crystal	space group	theory	remark	calculated band gap [eV]
SmCoGe	No. 62	r2SCAN	4f levels left out	0.00
Ti4SnGeC2	P-6m2	HSE06	-	0.00
cobalt(III) phosphate	No. 63	r2SCAN+U	-	1.39
MnIn$_2$AlSe$_6$	No. 15	HSE06	-	0.30
C28H22N2O18Sm2	P-1	HSE06	4f levels left out	4.06
Ba$_3$La$_2$MoO$_9$	No. 164	HSE06	-	3.41
BaRuAsF	No. 129	r2SCAN	-	0.00
Au$_3$TaTe$_4$	No. 215	HSE06	-	1.75
C$_7$H$_3$NO$_6$U	No. 14	HSE06	-	4.19
LiSb$_3$O$_4$I$_2$	No. 38	HSE06	-	2.14
RhV3S6	P-1	HSE06	-	1.03
KP$_3$O$_8$	No. 147	HSE06	-	7.28
K$_3$EuGe$_2$O$_7$	No. 194	r2SCAN	-	0.70
KCaBiF$_6$	No. 174	HSE06	-	6.96
Li2SrUF8	I-4	HSE06	-	3.44
Rb$_2$KWCl$_8$	No. 2	HSE06	-	1.36
thallium(III) fluoride	No. 62	HSE06	-	3.31
CrPa$_8$S$_{17}$	No. 12	HSE06	-	0.50
Na$_3$Tl(PO$_4$)$_2$	No. 12	HSE06	-	3.61
NaNpO$_4$	No. 65	HSE06	-	2.79
Cs$_3$Ce$_3$PuSe$_8$	No. 166	HSE06	-	1.01
NaPbIF$_2$	No. 63	r2SCAN	-	3.23
C$_{20}$H$_{12}$Cd$_3$N$_{14}$S$_6$	No. 2	HSE06	-	3.28
MnNi$_{14}$Ge	No. 123	r2SCAN	-	0.00